With r²SCAN+rVV10, we obtain for a slab model of the monoclinic HfO2 (011) surface (P21/c, free-standing, 8 cation layers) (H2O adsorbed on both faces, 4 per 37 Å² on each) (remark: not checked against measurements) a mean bond length of OH bound to 3 cations (at the surface) of 2.26 Å, a mean Bader charge of OH bound to 3 cations (at the surface) of -0.69 e, a mean Bader charge of H2O bound to no cations (at the surface) of -0.03 e, a mean bond length of H2O bound to 1 cation (at the surface) of 2.29 Å and a mean Bader charge of H2O bound to 1 cation (at the surface) of -0.01 e.
Calculations on dicarbonyl(methylcyclopentadienyl)(nitrosyl)molybdenum adsorbed on hydroxylated ZrO2(-111) in the monoclinic phase, with 4.5 bridging OH/nm² (1.33 nm² of surface per supercell) with transition-state theory on rev-vdW-DF2//r²SCAN+rVV10 (remark: not checked against measurements) yield a Arrhenius activation energy of molecular desorption (250 °C) of 0.71 eV, a log10 of the rate constant of molecular desorption in s⁻¹ (150 °C) of 10.5 and a log10 of the rate constant of molecular desorption in s⁻¹ (250 °C) of 12.1.
With ωB97X-D3(BJ), we obtain for the transition state of the gas-phase addition MoO2I2 + SiH4 → MoH(O)(SiH3O)I2 (singlet path) a Si-H distance (breaking bond) of 1.69 Å, a Si-H Mayer bond order (breaking bond) of 0.41, a Mo-H distance (forming bond) of 1.78 Å, a Mo-H Mayer bond order (forming bond) of 0.50, a Si-O distance (forming bond) of 1.97 Å and a Si-O Mayer bond order (forming bond) of 0.54.
Calculations on ZrGa (#141) (cell and coordinates from the r²SCAN meta-GGA) with HSE06 + Boltzmann transport with a constant mean free path (remark: not checked against measurements) yield a transverse orbital magnetoresistance Δρ/ρ (averaged over three axes, with field times mean free path at 100 T nm) of 0.94 %, a transverse orbital magnetoresistance Δρ/ρ (averaged over three axes, with field times mean free path at 1000 T nm) of 40 %, a longitudinal orbital magnetoresistance Δρ/ρ (averaged over three axes, with field times mean free path at 100 T nm) of 0.31 % and a longitudinal orbital magnetoresistance Δρ/ρ (averaged over three axes, with field times mean free path at 1000 T nm) of 10 %.
Calculations on an O atom (bonded to 2 In, 1 Ga and 1 Zn; 2.90 Å from the defect) at an O vacancy (charge 0; the missing O was bonded to 1 In, 1 Ga and 2 Zn; nearest metals Ga at 1.5 Å, In at 1.9 Å, Zn at 2.4 Å, Zn at 2.5 Å and Zn at 3.6 Å) in reduced-density amorphous InGaZnO4 (ρ = 5.24 g cm⁻³) with r2SCAN meta-GGA (remark: such values missed their lab check; a learned potential made the glass) yield a quadrupole coupling C_Q of ¹⁷O of -2.15 MHz and a field-gradient asymmetry η of 0.56.
With r²SCAN+rVV10, we obtain for the reaction N-H* + MoCl5 → N-MoCl4* + HCl at a full inhibitor layer of 1,2-ethanedithiol (bound by ethanedithiol + NH2* → C2H5S2* + NH3; 3.4 per nm²) on a-Si3N4 with an areal density of 4.3 per nm² for NH2 and 4.3 per nm² for NH (1.16 nm² of surface per supercell) (remark: one patch of a glass that a learned potential made; the reference layer relaxed to a lower form; the slab has a lower form) a reacting Mo-N distance at the transition state of 2.11 Å, a reacting N-H distance at the transition state of 1.40 Å, a reacting Mo-Cl distance at the transition state of 3.79 Å and a reacting H-Cl distance at the transition state of 1.56 Å.
Calculations on an In dangling bond (back-bonded to two P and one O) near the HfO2/In-terminated InP(001) interface (0.9 Å into the InP from interface 2, the lower cation-terminated (001) face of InP against HfO2, total charge 0, reaction: In• + H2 → In-H + H) with r²SCAN+rVV10 + transition-state theory with a kT/h prefactor (remark: one path at one site in one model; the released atom ends up bonded, not free; not checked against measurements) yield a log10 of the zero-point-corrected forward rate per second (at 125 °C) of -7.6, a log10 of the zero-point-corrected forward rate per second (at 400 °C) of 1.0, a log10 of the zero-point-corrected reverse rate per second (at 125 °C) of 8.3 and a log10 of the zero-point-corrected reverse rate per second (at 400 °C) of 10.4.
Calculations on the polar dissociation of an isolated S(NH2)2 molecule to H2NS⁺ and NH2⁻ by electron impact with ωB97M-V//ωB97X-D3(BJ) (remark: not checked against measurements) yield a thermochemical threshold energy at 0 K of 10.54 eV.
With binary-encounter-Bethe (BEB) theory on Hartree-Fock orbitals with an ωB97M-V threshold, we obtain for gaseous In(NHMe)3 (name: tris(methylamido)indium) (remark: not checked against measurements) a total electron-impact ionization cross section at 70 eV of 20.0 Å², a total electron-impact ionization cross section at 100 eV of 19.7 Å², a total electron-impact ionization cross section at 200 eV of 15.9 Å², a total electron-impact ionization cross section at 500 eV of 9.57 Å² and a total electron-impact ionization cross section at 1000 eV of 5.87 Å².
With r²SCAN+rVV10, we obtain for a loss peak (mostly the Si-H stretch of SiH bonded to three Si) in the infrared difference spectrum (after less before, reacting groups only, field normal to the surface, 20 cm-1 line width) of the step Si-H* + Hf(NEtMe)4 → Si-Hf(NEtMe)3* + HNEtMe on 2×1-reconstructed (100) face of silicon with one hydrogen atom chemisorbed on every dimer atom (computational cell 1.2 nm² in area) (remark: not checked against measurements; this method's intensities are noisy on Si and Ge, and weak ones by twofold or more; the product may have lower forms) an infrared intensity lost (per cell, as that of one line of the same height) of 53 km/mol.
Calculations on CH2NH* dissociation to CHNH* + H* on the CoSi2(110) surface exposing both Co and Si with harmonic transition-state theory on r²SCAN+rVV10//rev-vdW-DF2 (remark: the same calculation in rev-vdW-DF2 missed its lab check on barriers) yield a log10 of the forward rate constant in s⁻¹ (200 °C) of 8.0, a log10 of the forward rate constant in s⁻¹ (300 °C) of 8.8, a log10 of the forward rate constant in s⁻¹ (400 °C) of 9.4, a log10 of the backward rate constant in s⁻¹ (300 °C, per site at unit coverages) of 9.6 and a log10 of the reaction probability per collision from the gas (300 °C) of 0.0.
With PBE0-D3(BJ)//ωB97X-D3(BJ), we obtain for gaseous TiCl (name: titanium monochloride) a vertical ionization energy of 7.12 eV.